vdW-DF2 gives hexagonal MnSb$_{2}$Sc$_{3}$Zr$_{3}$ [P-62m, No. 189] (at 2 GPa) (remark: doubtful: the result may owe much to the strain of another method's geometry) a total magnetic moment per atom of 0.0 Bohr magnetons per atom.

r2SCAN predicts that monoclinic BiMn$_{2}$Na$_{3}$O$_{6}$ [C2/m, No. 12] (at 5 GPa) has a total magnetic moment per atom of 0.0 Bohr magnetons per atom.

HSE06 gives KAgCl3 [R-3c] (-1.6% biaxial strain in the (0001) plane) (remark: doubtful: the run may have ended in a false, metastable or unconverged electronic or spin state) a density of states N(E) averaged over approximately E$_{F}$ ± 0.2 eV of 0.217 states/eV per atom.

r2SCAN gives monoclinic Ti$_{2}$W$_{5}$ [C2/m, No. 12] a theoretical density of 15.16 g/cm3, a ⟨d$_{NN}$⟩ of 2.704 angstrom, an a-axis lattice constant of 10.06 angstrom, a b of 3.150 angstrom, a cell parameter along the c axis of 7.095 angstrom and a ∠(a, c) of the conventional cell of 98.47 °.